SevenNet-0+D3(BJ) (machine-learned potential) gives ordered MgZr0.5Ti1.5O5 [Cm] a G_Hill of 59.45 GPa, a Young's modulus E in the Hill approximation of 158.2 GPa, a maximum zone-centre vibrational frequency of the computational cell of 749.5 cm-1, a formation energy referenced to the Cmcm phases of MgTi2O5 and MgZr2O5 of 17.91 meV per atom, a ν (Hill average) of 0.330 and a polycrystalline longitudinal sound velocity of 7.831 km s⁻¹.
PET-OMAD-S (machine-learned potential) gives NbMo2 [Fmmm] a G_Hill of 75.46 GPa, a Young's modulus E in the Hill approximation of 203.3 GPa, a ν (Hill average) of 0.347, a polycrystalline longitudinal sound velocity of 5.718 km s⁻¹, a transverse acoustic velocity vT in polycrystalline form of 2.766 km s⁻¹ and a Debye temperature (elastic) of 367.4 K.